Crystal	System	Theory	Remark	Result
gaseous GaHCl⁺	singlet, cation of: chlorohydridogallium	ωB97X-D3(BJ)	-	zero-point energy 0.228 eV
gaseous CoBr⁻	quartet, anion of: cobalt monobromide	ωB97X-D3(BJ)	a ground state's spin is unsure	zero-point energy 0.013 eV; harmonic wavenumber (ω_e) 205 1/cm
gaseous MnI(CO)3	name: tricarbonyliodomanganese	ωB97X-D3(BJ)	a ground state's spin is unsure	zero-point energy 0.718 eV; lowest harmonic vibrational frequency 26 1/cm; maximum harmonic vibrational wavenumber 2186 1/cm
gaseous Sb(CF3)Cl2⁻	doublet, anion of: dichloro(trifluoromethyl)antimony	ωB97X-D3(BJ)	-	zero-point energy 0.408 eV; lowest harmonic vibrational frequency 12 1/cm; maximum harmonic vibrational wavenumber 1154 1/cm
gaseous ReO2(NMe2)⁻	doublet, anion of: (dimethylamido)dioxorhenium	ωB97X-D3(BJ)	-	zero-point energy 2.358 eV
gaseous Mg(NHMe)2	name: bis(methylamido)magnesium	ωB97X-D3(BJ)	-	zero-point energy 2.903 eV
gaseous SiH2(OiPr)⁺	singlet, cation of: dihydrido(isopropoxo)silicon	ωB97X-D3(BJ)	-	zero-point energy 3.158 eV
gaseous InCl3(py)	name: trichloro(pyridine)indium	ωB97X-D3(BJ)	-	zero-point energy 2.596 eV